DFT results

GW (G₀W₀@r²SCAN) predicts that SnGeSSe (space group Pm) (+1.5% shear strain between [100] and [001]) has a theoretical lowest direct bandgap of 1.036 eV.
HLE17 predicts that trigonal TiVSn2S8 (space group P-3m1) ((0001) in-plane biaxial strain of -3.6%, no out-of-plane cell relaxation) has a N(E) within ~0.4 eV of EF of 0.237 states/eV per atom, a spin polarization P close to the Fermi level of 66.59 % and a largest local spin magnetic moment μ_spin of 1.815 μ_B.
SevenNet-l3i5 (machine-learned potential) predicts that Ta3Cr2 (space group I4/mmm) (remark: without LO-TO splitting) has a highest-frequency Γ mode without LO–TO splitting of 234 1/cm.
r²SCAN gives Cu2MnSiSe4 (space group Pmn21) (remark: doubtful: it includes the strain energy of another functional's geometry) a formation energy from the elements of -0.51 eV per atom.
GGA-PBEsol gives AuInSn (space group C2/m) a lowest optical phonon frequency at Γ (imaginary shown as negative) of 34.49 1/cm.
HISS gives monoclinic C6H4BCl3N2Se (space group C2/m) (P = 3 GPa) a theoretical lowest direct bandgap of 2.207 eV.
GGA-PBEsol gives InAl3P4 (space group Amm2) (remark: without LO-TO splitting) a highest-frequency Γ mode without LO–TO splitting of 431 1/cm.
GFN1-xTB (tight binding) gives orthorhombic GaAl5As6 (space group Pmm2) (+1.2% isotropic strain within the (001) plane) a strain energy Es of 1.472 meV/atom and an average in-plane normal stress (+ tensile, − compressive) of 0.882 GPa.